DFT results

LDA gives YHfIr2 [P4/mmm] a formation energy per atom of -0.9 eV per atom. r2SCAN predicts that MnBiSbO6 [No. 149] has a formation energy per atom of -1.4 eV per atom.